First-principles data

1. clean (0001) surface of ruthenium, reaction Ru(dmbd)(CO)3 → Ru(dmbd)(CO)3* (between the inhibitors; Ru(dmbd)(CO)3 = tricarbonyl(2,3-dimethylbutadiene)ruthenium) at a full inhibitor layer of acetylacetone (enol) (bound by Hacac → C5H7O2* + ½ H2; 2.5 per nm²), less one molecule per cell,, supercell area of 1.57 nm²: r²SCAN+rVV10 (remark: not checked against measurements; the top may be a constrained point on the way into the layer) transition-state energy relative to the separated reactants -0.52 eV, activation energy Ea referenced to the adsorbed state 0.52 eV
2. a-SiO2 with a surface OH coverage of 4.1 per nm², reaction O-H* + InMe3 → O-InMe2* + CH4 (InMe3 = trimethylindium) at a full inhibitor layer of (dimethylamino)trimethylsilane (bound by SiMe3(NMe2) + H* → SiC3H9* + C2H7N; 2.8 per nm²), less one molecule per cell,, supercell area of 1.45 nm²: optB88-vdW//r²SCAN+rVV10 (remark: not checked against measurements; one patch of a glass that a learned potential made; the slab has a lower form) transition-state energy relative to the separated reactants -0.04 eV, activation energy Ea referenced to the adsorbed state 0.72 eV, shift of the transition-state energy by the inhibitor, inhibited less uninhibited surface, each at its best site 0.63 eV, ΔE_rxn (separated reactants → adsorbed products) -1.83 eV, reaction energy including product desorption, relative to the separated reactants -1.54 eV